Within BEEF-vdW, tetragonal TaVSi$_{2}$Sb$_{2}$ [P4mm, no. 99] is found to have a volume of 17.5 Å³ per atom.
MgZr6Al [P4/mmm] was studied in PET-OMat-S (machine-learned potential), where its volume equals 21.7 Å³ per atom.